Computed values

We ran DFT-r2SCAN on Y2FeZnC (P4/mmm) and found that its lattice parameter a is 4.956 angstrom and its length of lattice vector c is 3.635 angstrom.
When Se_{S} in rock-salt ScS (x_Se = 3.7%) is calculated with DFT-r2SCAN, the lattice parameter a is 5.217 angstrom and the per-atom volume change ΔV/V0 is 0.522 %.
We ran DFT-r2SCAN on Hf3AlP (Cmcm) and found that its lattice parameter a is 3.562 angstrom, its unit cell dimension b is 11.65 angstrom, its length of lattice vector c is 9.501 angstrom, its D_calc is 9.994 g/cm^3, its average nearest-neighbor distance ⟨dNN⟩ is 2.556 angstrom and its mean Al–neighbor distance (8 nearest neighbors) is 2.934 angstrom.
We ran DFT-PBEsol on In_{Ga} in iron gallium silicide Fe6GaSi (#123) (1 in every 4 substituted) and found that its lattice parameter a is 3.972 angstrom, its length of lattice vector c is 5.665 angstrom, its mean distance between the dopant and its 8 nearest neighbours is 2.540 angstrom and its per-atom volume change ΔV/V0 is 1.845 %.